{"compound": "amorphous In-Ga-Zn-O (In:Ga:Zn = 1:4:1)", "system": "O atom (bonded to 2 In and 1 Ga; 2.52 Å from the defect) at an O vacancy (charge +2; the missing O was bonded to 1 In and 2 Ga; nearest metals In at 1.8 Å, Ga at 2.2 Å, Ga at 2.5 Å, In at 3.2 Å and Ga at 3.5 Å)", "method": "LAK on r2SCAN geometries", "remark": "such values missed their lab check; a learned potential made the glass; includes a lasting rearrangement of the glass", "¹⁷O NMR quadrupolar coupling parameter C_Q [MHz]": 6.36}
{"compound": "aqueous oxidation of the Si-B bond of SiF3-BH3⁻ (a cluster model of boron-doped silicon) by peracetic acid", "system": "1 M etchant, +3 explicit H2O, multi-step oxidation", "method": "ωB97M-V/SMD//B3LYP-D4", "remark": "this method missed its lab check; in ωB97M-V/SMD it lies below a neighboring minimum, so is no barrier from that side", "ΔG‡(TS1) relative to separated reactants (Si–O formation + 2 H transfers, 25 °C) [kJ mol⁻¹]": 93.8}
{"compound": "normal O site near the interface of an amorphous SiO2 film on amorphous InGaZnO4 (model 2)", "system": "4.2 Å into the amorphous InGaZnO4 from interface 1, total charge +1, reaction: O-H → H on another O, sought towards the channel's middle", "method": "HSE06 hybrid DFT", "remark": "one path at one site in one model; an end point may not be fully relaxed; the climb out of an intermediate well exceeds this barrier; more than one step, with one saddle converged; not checked against measurements", "energy barrier from the initial state to the transition state [eV]": 0.38}
{"compound": "bare hexagonal La2O3(0001)", "system": "F atom (bonded to C; one of 5 alike) of intact adsorbed hexafluoroacetylacetone (enol), coverage 0.83 per nm²", "method": "r2SCAN+rVV10", "fluorine–carbon bond length [angstrom]": 1.36, "height above the topmost non-hydrogen atom of the adsorbate-free surface [angstrom]": 2.4}
{"compound": "Bi diffusion along the Σ11 (113)[1-10] symmetric tilt grain boundary in fcc Cu", "method": "RPBE", "remark": "the same calculation in r2SCAN missed its lab check", "E_segr vs the solute in its ground-state site in bulk Cu (<0 = bound) [eV]": -0.50}
{"compound": "zircon (ZrSiO4)", "system": "vacant O site (VO), charge +1, spin 1/2, about Cs symmetry, nucleus: O with 1 Si at 1.61 Å and 2 Zr at 2.15 to 2.30 Å, 1.61 Å from the atom with the most spin, mean of 2 alike", "method": "HSE06 hybrid DFT", "remark": "this charge is never the stable one", "net p-electron spin within the atom's projector augmented-wave sphere [electrons]": 0.042}
{"compound": "W(cyclo[CCHCHCHCHCH]) adsorbed on W(110)", "method": "RPBE//rev-vdW-DF2", "remark": "the same calculation in rev-vdW-DF2 missed its lab check; an adsorbate's ring lies on the surface, and has nearly left its metal", "formation energy, ΔE_form, using solid W, CH4 gas and H2 gas as references [eV]": 7.49}
{"compound": "Mo(CH3NCH2)* → Mo* + CH3NCH2* (Mo3Si(110), Si-terminated, precovered with 17.7 Si nm⁻²)", "system": "A = 1.35 nm²", "method": "r2SCAN+rVV10//rev-vdW-DF2", "remark": "the same calculation in rev-vdW-DF2 missed its lab check on clean surfaces' barriers; the barrier may be too high, as the path starts above the reactants' lowest state; the search may have missed a lower arrangement of the layer; only an estimate, as no saddle converged", "transition-state destabilization relative to the clean surface, both energies referenced to the gas (positive = less stable) [eV]": -0.26}
{"compound": "Al2O3(1-102) (α phase, clean surface)", "system": "surface Al atom (bonded to 5 O, and to Cl of the adsorbate; 0.3 Å below the adsorbate-free surface's top heavy atom) beside intact adsorbed HfCl4, coverage = 0.82/nm2", "method": "r2SCAN on r2SCAN+rVV10 geometries", "Al Bader charge (ground state) [e]": 2.50, "q_Bader(Al) with the core hole (hole charge included) [e]": 2.90}
{"compound": "gallium monophosphide", "system": "H-vacancy pair (H_{i}–Va_{P}), charge +1, spin 1/2, about Cs symmetry, nucleus: P with 4 Ga at 2.35 to 2.38 Å, 2.37 Å from the atom with the most spin, mean of 2 alike", "method": "HSE06 hybrid DFT", "remark": "this charge is never the stable one", "atomic spin population (Voronoi partitioning) [electrons]": 0.029, "s-projected spin magnetization within the atom's PAW sphere [electrons]": 0.002, "net p-electron spin within the atom's projector augmented-wave sphere [electrons]": 0.009, "d contribution to the site's PAW-sphere spin magnetisation [electrons]": 0.002}
{"compound": "polar o-phase (Pca21) Hf0.5Zr0.5O2 (101) film with 8 layers of metal ions and vacuum on both sides", "system": "polar axis c, Hf and Zr in alternate planes, with 1 × (O replaced by N on the positive face and H⁺ added on the negative face) per 37 Å² cell", "method": "r2SCAN+rVV10", "remark": "not checked against measurements; sensitive to the arrangement of H", "E_vac at the face with positive polarisation charge referenced to E_vac at the face with negative polarisation charge [eV]": 0.75}
{"compound": "a-InZnO (In:Zn = 1:5)", "system": "O atom (bonded to 4 Zn; 3.33 Å from the defect) at an O vacancy (charge +2; the missing O was bonded to 1 In and 3 Zn; nearest metals Zn at 2.2 Å, In at 2.3 Å, Zn at 2.3 Å, Zn at 2.5 Å and Zn at 3.3 Å)", "method": "HSE06 on r2SCAN geometries", "remark": "such values missed their lab check; a learned potential made the glass", "¹⁷O NMR quadrupolar coupling parameter C_Q [MHz]": 0.67}
{"compound": "an O vacancy near the interface of amorphous SiO2 on monolayer MoS2", "system": "4.5 Å into the amorphous SiO2 from interface 1, total charge 0, reaction: Si-Si + a free H atom → Si• + H-Si, or a bridge of H", "method": "r2SCAN+rVV10", "remark": "one path at one site in one model; may include a change elsewhere in the stack; a doubtful saddle; no saddle lies above both ends; not checked against measurements", "transition-state energy with respect to the separated neutral site and free H atom [eV]": -0.10}
{"compound": "a-GaZnO (Ga:Zn = 1:1)", "system": "Ga atom (neighbours O at 1.83, 1.86, 1.86 and 1.87 Å; nearest metal Ga at 2.91 Å; 2.4 Å from the defect) at interstitial H (charge +1; as a hydroxyl; nearest metals Ga at 2.4 Å, Zn at 2.4 Å, Ga at 2.7 Å, Ga at 2.7 Å and Zn at 2.9 Å)", "method": "LAK ΔSCF on r2SCAN geometries", "remark": "not checked against measurements; a learned potential made the glass; includes a lasting rearrangement of the glass; without the cell's charged background, about 0.2 eV higher per unit of positive charge", "Ga 2p XPS binding energy shift vs. the mean over Ga atoms in the defect-free film [eV]": 0.53}
{"compound": "cobalt monosilicide", "space_group": "P213", "system": "suspended (111)-oriented film, 0.76 nm in thickness,, 12 atomic layers, inequivalent faces, top face Co-terminated and cut 0.71 Å above the next Si layer, with an ordered H overlayer of 3 atoms/nm² on the top face", "method": "r2SCAN meta-GGA", "remark": "magnetic here, unlike the bulk, perhaps spuriously", "relaxed interlayer distance between layers 1 and 2 from the top [angstrom]": 0.498, "relaxed interlayer distance between layers 2 and 3 from the top [angstrom]": 0.761, "relaxed interlayer distance between layers 3 and 4 from the top [angstrom]": 0.882}
{"compound": "gaseous MoF2Cl3", "system": "name: trichlorodifluoromolybdenum", "method": "binary-encounter-Bethe (BEB) theory on G0W0 levels//ωB97X-D3(BJ)", "remark": "not checked against measurements", "rate coefficient for ionization by electron impact (Maxwell–Boltzmann distribution, k_BT_e = 2 eV) [m³/s]": 2.5e-16, "rate coefficient for ionization by electron impact (Maxwell–Boltzmann distribution, k_BT_e = 3 eV) [m³/s]": 2.5e-15, "rate coefficient for ionization by electron impact (Maxwell–Boltzmann distribution, k_BT_e = 5 eV) [m³/s]": 1.9e-14, "rate coefficient for ionization by electron impact (Maxwell–Boltzmann distribution, k_BT_e = 10 eV) [m³/s]": 1.1e-13}
{"compound": "(001)-oriented SnF4 surface", "system": "reaction Sn* + F* + NH3(g) → Sn(NH2)* + HF(g) at a top Sn atom (originally bonded to 6 F), cell area 1.65 nm²", "method": "RPBE//r2SCAN+rVV10", "remark": "not checked against measurements", "ΔE of ligand uptake [eV]": 0.17}
{"compound": "glassy TiSi2O6", "system": "reaction Ti-O + NH3 → Ti-NH2 + H-O of one molecule with one Ti-O bond, at the transition state for one representative 1.93 Å Ti–O bond, attacked Ti coordinated by 5 O, leaving O by 3 Ti at 92° and 128° to that bond", "method": "r2SCAN+rVV10", "remark": "a learned potential made the glass; other bonds change too", "imaginary frequency (rest of the glass fixed) [cm-1]": 120, "Ti–O distance for the scissile bond (attacked to departing atom) [angstrom]": 3.74, "Ti–N distance (attacked atom to the molecule's N) [angstrom]": 2.00, "interatomic distance between the reacting molecule's N and the migrating H [angstrom]": 1.94, "distance between the leaving O and the transferred H [angstrom]": 0.99}
{"compound": "reaction CH3* → CH2* + H* on Si-terminated NbSi2(10-12) precovered with 7.8 CH3 per nm²", "system": "A = 1.53 nm²", "method": "rev-vdW-DF2", "remark": "this method missed its lab check on clean surfaces' barriers; the surface itself rearranges; the layer rearranges into a higher form than its reference, and a lower one may exist; may include a further rebuilding of the surface", "forward barrier E_a,fwd, referenced to the adsorbed reactant [eV]": 0.61, "transition-state destabilization relative to the clean surface, both energies referenced to the gas (positive = less stable) [eV]": 0.58}
{"compound": "the aqueous cleavage of the Si-Si bond of SiH(SiH3)F-SiH3 (a cluster model of silicon) by OH⁻ with N(CH3)4⁺", "system": "3 further explicit waters, etchant at 1 mol/L, its parts already together, associative path", "method": "PBE0-D3(BJ)/SMD//B3LYP-D4", "remark": "this method missed its lab check; no saddle was found, so a constrained structure stands in for it; in ωB97M-V/SMD it lies below a neighboring minimum, so is no barrier from that side", "free energy of TS1 (Si–O formation with H transfer) relative to the isolated reactants at 25 °C [kJ mol⁻¹]": 28.4}
{"compound": "aqueous cleavage of the Si-Si bond of SiH(NH2)2-SiH3 (a cluster model of silicon-rich nitride) by F⁻", "system": "plus 3 explicit H2O, etchant conc. 1 M, proceeding associatively", "method": "r2SCAN-D4/SMD//B3LYP-D4", "remark": "this method missed its lab check", "ΔG‡(25 °C, largest rise from reactants or any earlier minimum) [kJ mol⁻¹]": 50.7, "log10 of the per-bond transition state theory rate in s⁻¹ at 25 °C in 1 M etchant": 3.9}
{"compound": "elemental silicon", "system": "S-Bi pair (SSi–BiSi), charge 0, spin 1/2, about Cs symmetry, nucleus: Si with 1 S at 2.30 Å and 3 Si at 2.33 to 2.36 Å, 4.0 Å from the atom with the most spin", "method": "HSE06 hybrid DFT", "remark": "probably depends on the cell's size", "atomic spin population (Voronoi partitioning) [electrons]": 0.081, "s-projected spin magnetization within the atom's PAW sphere [electrons]": 0.002, "net p-electron spin within the atom's projector augmented-wave sphere [electrons]": 0.025, "d contribution to the site's PAW-sphere spin magnetisation [electrons]": 0.001}
{"compound": "amorphous In-Ga oxide (In:Ga = 1:5)", "system": "Ga atom (with a share of the trapped electrons; neighbours O at 1.86, 1.90 and 1.98 Å; nearest metal Ga at 2.48 Å; 3.52 Å from the defect) at interstitial H (charge -1; as a hydroxyl; nearest metals Ga at 2.4 Å, Ga at 2.5 Å, In at 2.6 Å, Ga at 3.0 Å and Ga at 3.1 Å)", "method": "LAK on r2SCAN geometries", "remark": "such values missed their lab check; a learned potential made the glass; metals trap two of the electrons, and in HSE06 such forms are almost never as stable as charge +1", "C_Q(⁷¹Ga) [MHz]": 25.8, "electric-field-gradient (EFG) asymmetry η": 0.80}
{"compound": "N2H4 adsorbed on the hydroxylated (0001) surface of wurtzite ZnO with 5.6 bridging OH per nm²", "system": "adsorbed as the whole molecule, 0.92 per square nanometre", "method": "r2SCAN+rVV10", "remark": "the slab has an unscreened polarization field; a bond of the surface opens", "Bader charge on the adsorbate (net, positive for electron loss) [e]": 0.12, "vacuum-level change caused by the adsorbate [eV]": 0.25}